Computed values

r2SCAN+rVV10 gives AgAu2GaTe4 in I-42m a permittivity at 633 nm (ε1) of 2.4 and a permittivity at 633 nm (ε2) of 2.3.
r²SCAN gives AgNiTe in F$\bar{4}$3m a permittivity at 633 nm (ε1) of 5.5 and a permittivity at 633 nm (ε2) of 5.5.
r²SCAN predicts that BGe$_2$Ir$_3$Sc$_3$ in P$\bar{6}$2m has a permittivity at 633 nm (ε1) of 9.4 and a permittivity at 633 nm (ε2) of 15.
r²SCAN predicts that Sm9Ga4 in I4/m has a permittivity at 633 nm (ε1) of -0.74 and a permittivity at 633 nm (ε2) of 22.
r²SCAN gives AlHf$_4$Sc in C2/m a permittivity at 633 nm (ε1) of -3.4 and a permittivity at 633 nm (ε2) of 21.
r²SCAN predicts that AuMg$_2$Pd$_4$Te in R$\bar{3}$m has a permittivity at 633 nm (ε1) of -1.1 and a permittivity at 633 nm (ε2) of 12.
r²SCAN gives Hg$_2$Mg$_2$Rh in I4/mmm a permittivity at 633 nm (ε1) of -13 and a permittivity at 633 nm (ε2) of 19.
r2SCAN+rVV10 predicts that GaLa$_3$O in Pm$\bar{3}$m has a permittivity at 633 nm (ε1) of -11 and a permittivity at 633 nm (ε2) of 21.